Computed values

1. triclinic Bi₃Sb₃S₄Te₅ (No. 1), two-dimensional crystal, 2-layer slab: LDA (remark: doubtful) ionisation energy 4.94 eV
2. monoclinic Sb₂SSeTe (No. 12), two-dimensional crystal, 1-layer slab: TM ionisation energy 5.08 eV
3. tetragonal Li₂SrGeS₄(100) (No. 121), d_slab = 16.3 Å: HSE ionisation energy 7.18 eV
4. InAl4N5 (I-4), (100) surface, 10.6 Å film: GGA-PBEsol ionisation energy 5.85 eV
5. NbVO5 (P21/m), (010) surface, 5.5 Å film: PBEsol+U ionisation energy 7.06 eV
6. monoclinic BiGaSe₃(001) (No. 11), d_slab = 20.0 Å: r²SCAN ionisation energy 4.59 eV
7. orthorhombic RbC(010) (No. 62), d_slab = 7.0 Å: HSE ionisation energy 3.85 eV
8. orthorhombic Ca₂MgO₃(001) (No. 71), d_slab = 14.6 Å: LDA ionisation energy 3.77 eV
9. C3NH5Br, I substituting for Br in a sheet, 25% I: SCAN (remark: doubtful) ionisation energy 6.72 eV
10. monoclinic KNO₂(001) (No. 14), d_slab = 16.8 Å: HSE12s ionisation energy 6.49 eV
11. monoclinic BaSr₅O₆(010) (No. 12), d_slab = 5.5 Å: HSE ionisation energy 3.44 eV
12. IrSF, nickel dopant on an iridium site (NiIr) in a sheet, 1 out of 12: HSE12s (remark: doubtful) ionisation energy 6.10 eV
13. Gd₂O₃, thin (112̄0)-oriented layer, approx. thickness 7 Å, Ga instead of the outermost Gd: HSE ionisation energy 7.48 eV
14. orthorhombic PbO₂(001) (No. 62), d_slab = 8.5 Å: r²SCAN (remark: doubtful: the cells may differ in a second way, such as a distortion that only some of them made, so their differences needn't come from the stated change) ionisation energy 8.26 eV
15. Hg3ZnTe4 (R3m), (11-20) surface, 4.5 Å film: r²SCAN ionisation energy 5.32 eV
16. rhombohedral In₂O₃(112̄0) (No. 148), d_slab = 8.3 Å: HSE ionisation energy 7.62 eV [measured: In2O3 (Ia-3): ionisation energy = 8.15 eV]
17. trigonal BaAlSnH(112̄0) (No. 156), d_slab = 11.4 Å: mTASK ionisation energy 3.59 eV
18. CaGeO₃ perovskite(001) (No. 62), d_slab = 7.9 Å: HISS ionisation energy 7.89 eV
19. orthorhombic InAlAsSb(110) (No. 31), d_slab = 3.7 Å: SCAN ionisation energy 5.40 eV
20. CaZrO3 (R3c), (11-20) surface, 11.3 Å film: GGA-PBEsol ionisation energy 5.99 eV
21. monoclinic Sc₂InGa₂N₅(100) (No. 12), d_slab = 10.4 Å: TASK ionisation energy 4.66 eV
22. GeTe, selenium dopant on a tellurium site (SeTe) in a sheet, 11.1% Se-doped: r²SCAN (remark: doubtful) ionisation energy 5.65 eV
23. SiTe₂, neutral silicon-site vacancy (VSi) in a sheet, 24-site supercell: PBEsol+D3(BJ) ionisation energy 5.00 eV
24. monoclinic CsVSe₂(001) (No. 15), d_slab = 10.6 Å: HSE (remark: doubtful: this k-mesh is coarse for a metal) ionisation energy 4.74 eV
25. monoclinic KCNSe(010) (No. 14), d_slab = 3.7 Å: GGA-PBEsol ionisation energy 5.26 eV
26. orthorhombic SrCa₂Te₃(010) (No. 71), d_slab = 12.8 Å: r²SCAN ionisation energy 4.83 eV
27. trigonal CdHgZnTe₃(112̄0) (No. 156), d_slab = 9.0 Å: HSE06@PBE ionisation energy 5.59 eV
28. monoclinic CsThS₂F(010) (No. 11), d_slab = 4.2 Å: GGA-PBEsol ionisation energy 4.80 eV
29. Al2GeSe (I-42d), (110) surface, 8.1 Å film: r2SCAN+rVV10 ionisation energy 5.21 eV
30. KNa₂VSe₄, thin (100)-oriented layer, approximately 11 Å thick, indexed in the ordered unit cell, with Te on the outermost Se sites: MS1 ionisation energy 5.59 eV
31. monoclinic Ba₂MgAl₂As₄(010) (No. 12), d_slab = 4.0 Å: HSE12 ionisation energy 4.07 eV
32. YSeO3F (P21/c), (001) surface, 10.6 Å film: vdW-DF3-opt2 ionisation energy 7.53 eV